First-principles data

DFT (r2SCAN) gives tetragonal Sn<sub>4</sub>O(PO<sub>4</sub>)<sub>2</sub> (space group I-4, #82) a calculated direct gap E<sub>g</sub>^dir of 2.92 eV.

hybrid DFT (HSE06) predicts that hexagonal RbKTe<sub>2</sub> (space group P-62m, #189) has a calculated direct gap E<sub>g</sub>^dir of 1.69 eV.

hybrid DFT (HSE06) predicts that KCdP (space group P63/mmc) has a calculated direct gap E<sub>g</sub>^dir of 1.03 eV.

DFT (r2SCAN) predicts that tetragonal Ba<sub>2</sub>InO<sub>3</sub>Br (space group P4/nmm, #129) has a calculated direct gap E<sub>g</sub>^dir of 2.98 eV.

DFT (r2SCAN) predicts that CaZnBeN2 (space group P3m1) has a calculated direct gap E<sub>g</sub>^dir of 2.29 eV.

hybrid DFT (HSE06) predicts that tetragonal AgInSe (space group P4/nmm, #129) has a calculated direct gap E<sub>g</sub>^dir of 0.65 eV.

HSE06+D3 predicts that rhombohedral Mg<sub>2</sub>TeI<sub>2</sub> (space group R-3m, #166) has a calculated direct gap E<sub>g</sub>^dir of 3.22 eV, a calculated density of 4.90 g/cm3 and a formation energy ΔE<sub>cp</sub> relative to the most competing phases of 12 meV/atom.

hybrid DFT (HSE06) predicts that orthorhombic Rb<sub>2</sub>PdSe<sub>2</sub> (space group Immm, #71) has a calculated direct gap E<sub>g</sub>^dir of 2.48 eV.

hybrid DFT (HSE06) predicts that MgInCl3 (space group R-3) has a calculated direct gap E<sub>g</sub>^dir of 3.88 eV.

hybrid DFT (HSE06) gives orthorhombic tungsten oxytrichloride (WOCl<sub>3</sub>) (space group Imm2, #44) a calculated direct gap E<sub>g</sub>^dir of 1.44 eV.

hybrid DFT (HSE06) predicts that SiS4 (space group I-42d) has a calculated direct gap E<sub>g</sub>^dir of 3.11 eV.

hybrid DFT (HSE06) gives monoclinic HgZnF<sub>4</sub> (space group P2/c, #13) a calculated direct gap E<sub>g</sub>^dir of 3.97 eV.